{"compound": "OH-terminated α-Al2O3(1-102) with 4.1 terminal OH nm⁻² and 4.1 bridging OH nm⁻²", "system": "band of the symmetric Si-C stretch of CH3 bonded to Si (one mode per cell) at the reacting site after the step O-H* + SiMe3(NMe2) → O-SiMe3* + HNMe2, cell area 1.2 nm²", "method": "PBEsol", "remark": "the product may have lower forms", "average length of the stretching bonds [Å]": 1.872}
{"compound": "Si2H6* → 2 SiH3* step on the Si-terminated NiSi2(111) surface at a precoverage of 5.2 CH2CHCH2 per nm²", "system": "surface cell area 1.15 nm²", "method": "optB88-vdW//rev-vdW-DF2", "remark": "the same calculation in rev-vdW-DF2 missed its lab check on clean surfaces' barriers; the surface itself rearranges; the layer has a lower arrangement that the search missed; counts from the reactant's rearranged layer; the search may have missed a lower arrangement of the layer; no saddle, and the path may rise further", "proposed-path peak energy vs. separately adsorbed products [eV]": 2.67}
{"compound": "a-In–Ga–Zn–O with cation ratio In:Ga:Zn = 1:4:1", "system": "Zn atom (bonded to 4 O; 2.74 Å from the defect) at interstitial H (charge -1; as H on metal; nearest metals Ga at 1.6 Å, Zn at 2.7 Å, Ga at 3.1 Å, Ga at 3.2 Å and Zn at 3.3 Å)", "method": "r2SCAN", "remark": "such values missed their lab check; a learned potential made the glass; usually not the lowest form at this charge", "⁶⁷Zn quadrupolar coupling constant C_Q [MHz]": 21.4, "electric field gradient asymmetry parameter": 0.72}
{"compound": "adsorbed rhenium cluster of 6 atoms on single-layer MoTe2", "system": "unreacted adsorbed state", "method": "PBEsol", "remark": "the same calculation in r2SCAN+rVV10 missed its lab check; rests on an intact structure that is metastable against reacting with the surface", "energy difference between heaped or upright and flat-lying structures (former minus latter) [eV]": -3.48}
{"compound": "(101) surface of α-cristobalite SiO2 with 4.9 Q³ silanols/nm²", "system": "band of the antisymmetric N-C stretch of CH3 bonded to N (mixed with the rock of CH3 bonded to N; the lower in wavenumber of 2 such; one mode per cell) at the reacting site after the step O-H* + SiMe2(NMe2)2 → O-SiMe(NMe2)2* + CH4, cell area 1.6 nm²", "method": "r²SCAN+rVV10", "remark": "not checked against measurements; the product may have lower forms", "IR intensity per cell from the dynamic dipole normal to the surface [km/mol]": 5.4}
{"compound": "Ar-segregated Mo(110)/TiN(001) coincidence interface", "system": "one solute per 0.84 nm² of interface, lattice-matched at 12:10 surface cells with a 26.2° twist, mismatch strain of -1.9% and -4.1% taken up by TiN", "method": "r2SCAN", "remark": "not checked against measurements; an idealized interface, with no sites tried inside the TiN; the fracture surfaces are metastable", "ΔE_seg (free surface) for a solute moving from a bulk Mo substitutional site onto the TiN fracture surface, negative if bound [eV]": -8.58}
{"compound": "Dy2O3", "space_group": "Ia-3", "system": "Pd_i", "method": "HSE06", "nearest-neighbour distance dNN of Pd (neighbour: O), charge +4 [Å]": 2.03, "nearest-neighbour distance dNN of Pd (neighbour: O), charge +3 [Å]": 2.06, "nearest-neighbour distance dNN of Pd (neighbour: O), charge +2 [Å]": 2.25, "nearest-neighbour distance dNN of Pd (neighbour: O), charge +1 [Å]": 2.26, "nearest-neighbour distance dNN of Pd (neighbour: O), charge 0 [Å]": 1.99, "nearest-neighbour distance dNN of Pd (neighbour: O), charge -2 [Å]": 2.29}
{"compound": "SnS-type monolayer SnS", "system": "at -2% strain along the armchair axis with the other axis held, in a form that is relaxed from a start with the two planes slid opposite ways, and the metals close together between the chalcogens, on the polar form's lattice", "method": "r²SCAN+rVV10", "remark": "not checked against measurements", "total energy with respect to the polar structure [meV per 4-atom cell]": 451.29}
{"compound": "GaF3(01-12) with a single extra GaF3 formula unit", "system": "reaction Ga(TMEDA)* + 3 F* → GaF3(TMEDA)(g) (TMEDA = tetramethylethylenediamine) at the added Ga atom (originally bonded to 6 F), 2.01 nm² surface cell", "method": "r²SCAN+rVV10", "remark": "not checked against measurements", "desorption energy (E_des) of the etch product [eV]": 3.83}
{"compound": "rhombohedral Bi2Se3", "space_group": "R-3m", "system": "Mn on Bi's site, in the growth that favours it most, with chemical potentials relative to the elements of -1.79 eV for Mn and -0.8 eV for Bi", "method": "r²SCAN+rVV10 with HSE06 band edges", "remark": "not checked against measurements", "defect formation energy of the +1 charge state for EF at the valence band edge [eV]": 0.72, "defect formation energy of the 0 charge state for EF at the valence band edge [eV]": 0.74, "defect formation energy of the -1 charge state for EF at the valence band edge [eV]": 0.84, "defect formation energy with EF halfway between the VBM and CBM [eV]": 0.44}
{"compound": "amorphous SnO2 network", "system": "reaction Sn-O + NH3 → Sn-NH2 + H-O of one molecule with one Sn-O bond, single typical site: bond length 2.07 Å, Sn under attack with 5 O neighbors, departing O with 3 Sn neighbors and angles to the bond of 113° and 128°", "method": "r²SCAN on r²SCAN+rVV10 geometries", "remark": "barely checked against measurements; a learned potential made the glass; other bonds change too; probably about 0.2 eV too low, to judge by coupled cluster on molecules; the search is unsure in glasses with a metal; the attacked bond doesn't fully break; includes a lasting rearrangement of the glass", "ETS (vs. free gas + empty glass) [eV]": 3.30}
{"compound": "TaC", "space_group": "Fm-3m", "system": "free-standing 0.63 nm thick (110) film, 4 atomic layers, 300 K, current along [001]", "method": "RPBE on rescaled r²SCAN geometries", "remark": "not checked against measurements", "ballistic conductance per unit width G/W [G₀/nm]": 5.32, "area-specific ballistic conductance G_bal/A [×10¹⁵ S/m²]": 0.648, "ballistic conductance per unit area relative to bulk": 0.697, "conductivity relative to bulk at the same constant relaxation time": 0.346}
{"compound": "reactant complex of the gas-phase abstraction Pt(MeCp)(CH3)3 + O → Pt(MeCp)(CH2)(CH3)2 + OH", "system": "on the triplet surface", "method": "PW6B95-D3(BJ)//ωB97X-D3(BJ)", "remark": "not checked against measurements", "ΔH(298 K) relative to separated reactants [kJ mol⁻¹]": -52.0}
{"compound": "O_i in a-In-Ga-Zn-O (In:Ga:Zn = 1:3:6)", "system": "net charge -1, bond distances: O-Ga 1.85 Å, O-Zn 1.90/2.07 Å", "method": "r2SCAN", "remark": "a learned potential made the glass", "q_Bader of that O [e]": -1.28}
{"compound": "gas-phase silylation Hf(N(CH3)2)3Cp + Si2H6 → Hf(N(CH3)2)2(SiH3)Cp + SiH3N(CH3)2", "method": "ωB97X-D3(BJ)", "d(Hf-N) for the reacting bond of reactant 1 [Å]": 2.05, "Hf-N Mayer BO (reacting bond, reactant 1)": 1.04, "Hirshfeld charge of Hf in the first reactant [e]": 0.63, "reacting Si–Si bond distance in reactant 2 [Å]": 2.33, "Mayer bond order for the Si-Si bond of the second reactant that undergoes reaction": 0.95, "net atomic charge of the reacting Si in reactant 2 by Hirshfeld partitioning [e]": 0.2}
{"compound": "reaction Ru(EtCp)2* → Ru(cyclo[C(CH2CH3)CCHCHCH])(EtCp)* + H* on Ru(10-15) precovered with 5.9 NH per nm²", "system": "surface cell area 1.69 nm²", "method": "rev-vdW-DF2", "remark": "the layer rearranges into a higher form than its reference, and a lower one may exist; the search may have missed a lower arrangement of the layer; the barrier may be too low, as DFT didn't follow the whole path", "C-H bond length in the transition state (breaking bond) [Å]": 1.46, "modulus of the imaginary harmonic frequency of the transition structure on a rigid slab [cm^-1]": 556, "net QTAIM charge on the adsorbate in the transition state [e]": -0.31, "ZPVE correction to the forward barrier height [eV]": -0.11}